ordered Ge0.125Si0.875 (space group P-4m2), +3% biaxial strain parallel to (001); LDA; E_strained − E_unstrained: 17.56 meV atom⁻¹; ⟨σ∥⟩ (tension positive): 4.414 GPa
Zn4SSe2Te (space group I-42m), -3% uniaxial strain along [001], other dimensions held; BEEF-vdW; E_strained − E_unstrained: 5.877 meV atom⁻¹; uniaxial stress (+ tensile, − compressive): -2.300 GPa
chalcopyrite copper gallium disulfide, -0.75% biaxial strain parallel to (001); r2SCAN; E_strained − E_unstrained: 0.678 meV atom⁻¹; ⟨σ∥⟩ (tension positive): -0.791 GPa
BaPb3O4 (barium lead oxide) (space group I4mm), uniaxial strain ε = +1.5% along [100]; PBEsol; E_strained − E_unstrained: 1.121 meV atom⁻¹; uniaxial stress (+ tensile, − compressive): 1.179 GPa